{"compound": "orthorhombic MgHg2Te3", "space_group": "Cmc2_1", "method": "r²SCAN + SOC", "remark": "The undoped crystal's own electrons and holes change the coefficient by 10 μV/K or more up to 10¹⁸ per cm³ at 600 K and up to 10¹⁹ at 900 K, and the second set's often at heavier doping and lower temperature too. Those values, of which some even have their sign reversed, hang on the gap, and on giving electrons and holes the same relaxation time. r2SCAN usually makes a gap too narrow. HSE06 gives these bands a gap of 0.83 eV", "undoped Seebeck coefficient (c, 300 K) [μV/K]": -808, "undoped Seebeck coefficient (c, 600 K) [μV/K]": -390, "undoped Seebeck coefficient (c, 900 K) [μV/K]": -256}
{"compound": "Ca3TeS2", "space_group": "P-3m1", "method": "r²SCAN + SOC", "undoped Seebeck coefficient (900 K) [μV/K]": -295}
{"compound": "TiS2", "space_group": "P63mc", "method": "r²SCAN + SOC", "remark": "The undoped crystal's own electrons and holes change the coefficient by 10 μV/K or more up to 10¹⁸ per cm³ at 300 K, up to 10²⁰ at 600 K and up to 10²⁰ at 900 K, and the second set's often at heavier doping and lower temperature too. Those values hang on the gap, and on giving electrons and holes the same relaxation time. r2SCAN usually makes a gap too narrow. HSE06 gives these bands a gap of 0.68 eV", "undoped Seebeck coefficient (a, 300 K) [μV/K]": 154, "undoped Seebeck coefficient (a, 600 K) [μV/K]": 80, "undoped Seebeck coefficient (a, 900 K) [μV/K]": 44, "undoped Seebeck coefficient (c, 300 K) [μV/K]": 200, "undoped Seebeck coefficient (c, 600 K) [μV/K]": 331, "undoped Seebeck coefficient (c, 900 K) [μV/K]": 354}
{"compound": "triclinic Tl2GeS3", "space_group": "P-1", "method": "r²SCAN + SOC", "undoped Seebeck coefficient (best conducting, 900 K) [μV/K]": 224, "undoped Seebeck coefficient (second, 900 K) [μV/K]": -128, "undoped Seebeck coefficient (third, 900 K) [μV/K]": -655}
{"compound": "triclinic Sb8Se3S9", "space_group": "P-1", "method": "DFT-HSE06", "undoped Seebeck coefficient (900 K) [μV/K]": -649}
{"compound": "monoclinic Li2NbO3", "space_group": "C2/m", "method": "r²SCAN + SOC", "remark": "The undoped crystal's own electrons and holes change the coefficient by 10 μV/K or more up to 10¹⁸ per cm³ at 600 K and up to 10¹⁹ at 900 K, and the second set's often at heavier doping and lower temperature too. Those values hang on the gap, and on giving electrons and holes the same relaxation time. r2SCAN usually makes a gap too narrow. HSE06 gives these bands a gap of 1.64 eV", "undoped Seebeck coefficient (best conducting, 600 K) [μV/K]": -48, "undoped Seebeck coefficient (best conducting, 900 K) [μV/K]": -58, "undoped Seebeck coefficient (second, 600 K) [μV/K]": 444, "undoped Seebeck coefficient (second, 900 K) [μV/K]": 373, "undoped Seebeck coefficient (third, 600 K) [μV/K]": -526, "undoped Seebeck coefficient (third, 900 K) [μV/K]": -360}
{"compound": "hexagonal Te2Se", "space_group": "P6_3mc", "method": "r²SCAN + SOC", "remark": "The undoped crystal's own electrons and holes change the coefficient by 10 μV/K or more up to 10¹⁹ per cm³ at 600 K and up to 10²⁰ at 900 K, and the second set's often at heavier doping and lower temperature too. Those values, of which some even have their sign reversed, hang on the gap, and on giving electrons and holes the same relaxation time. r2SCAN usually makes a gap too narrow. HSE06 gives these bands a gap of 0.41 eV", "undoped Seebeck coefficient (a, 300 K) [μV/K]": -147, "undoped Seebeck coefficient (a, 600 K) [μV/K]": -95, "undoped Seebeck coefficient (a, 900 K) [μV/K]": -75, "undoped Seebeck coefficient (c, 300 K) [μV/K]": 233, "undoped Seebeck coefficient (c, 600 K) [μV/K]": 160, "undoped Seebeck coefficient (c, 900 K) [μV/K]": 116}
{"compound": "Ba3Zn2As4", "space_group": "C2/m", "method": "r²SCAN + SOC", "remark": "The undoped crystal's own electrons and holes change the coefficient by 10 μV/K or more up to 10²⁰ per cm³ at 300 K, up to 10²⁰ at 600 K and up to 10²⁰ at 900 K, and the second set's often at heavier doping and lower temperature too. Those values, of which some even have their sign reversed, hang on the overlap, and on giving electrons and holes the same relaxation time. r2SCAN can close a real gap. HSE06 gives these bands no gap", "undoped Seebeck coefficient (best conducting, 300 K) [μV/K]": -14, "undoped Seebeck coefficient (best conducting, 600 K) [μV/K]": -37, "undoped Seebeck coefficient (best conducting, 900 K) [μV/K]": -50, "undoped Seebeck coefficient (second, 300 K) [μV/K]": -4, "undoped Seebeck coefficient (second, 600 K) [μV/K]": 17, "undoped Seebeck coefficient (second, 900 K) [μV/K]": 20}
{"compound": "tetragonal La5AgSe8", "space_group": "I-4", "method": "r²SCAN + SOC", "undoped Seebeck coefficient (a, 900 K) [μV/K]": -135, "undoped Seebeck coefficient (c, 900 K) [μV/K]": -923}
{"compound": "InAlSb2", "space_group": "I-42d", "method": "r²SCAN + SOC", "remark": "The undoped crystal's own electrons and holes change the coefficient by 10 μV/K or more up to 10¹⁸ per cm³ at 900 K, and the second set's often at heavier doping and lower temperature too. Those values hang on the gap, and on giving electrons and holes the same relaxation time. r2SCAN usually makes a gap too narrow. HSE06 gives these bands a gap of 1.15 eV", "undoped Seebeck coefficient (600 K) [μV/K]": -415, "undoped Seebeck coefficient (900 K) [μV/K]": -282}
{"compound": "trigonal Hf2N2S", "space_group": "P-3m1", "method": "HSE06 + SOC", "undoped Seebeck coefficient (a, 900 K) [μV/K]": -364, "undoped Seebeck coefficient (c, 900 K) [μV/K]": 391}
{"compound": "rhombohedral Ge4TeSe3", "space_group": "R3m", "method": "HSE06 + SOC", "undoped Seebeck coefficient (a, 300 K) [μV/K]": 45, "undoped Seebeck coefficient (a, 600 K) [μV/K]": 50, "undoped Seebeck coefficient (a, 900 K) [μV/K]": 52, "undoped Seebeck coefficient (c, 300 K) [μV/K]": -227, "undoped Seebeck coefficient (c, 600 K) [μV/K]": -170, "undoped Seebeck coefficient (c, 900 K) [μV/K]": -139}